{"compound": "rutile TiO2", "system": "vanadium substitutional on Ti, charge -1, spin 1, about D2h symmetry, nucleus: Ti with 6 O at 1.89 to 2.00 Å, 2.92 Å from the atom with the most spin, mean of 2 alike", "method": "DD-PBE0 on HSE06 geometries", "remark": "not checked against measurements", "quadrupole coupling eQVzz/h of ⁴⁷Ti [MHz]": 18.4}